Zinc substituting for boron in cubic boron nitride (charge 0, spin 1/2, about C3v symmetry) was studied in PBEsol on HSE06 geometries, where its net spin on all the B atoms equals 0.04 electrons, its net spin on all the N atoms equals 0.87 electrons and its net spin on all the Zn atoms equals 0.08 electrons. B on C's site next to interstitial H in 3C-SiC [F-43m] (3C polytype, charge +1, spin 1/2, about C2v symmetry) was studied in r2SCAN on HSE06 geometries (remark: probably depends on the cell's size), where its net spin on all the B atoms equals 0.18 electrons, its net spin on all the C atoms equals 0.69 electrons, its net spin on all the H atoms equals 0.01 electrons and its net spin on all the Si atoms equals 0.11 electrons.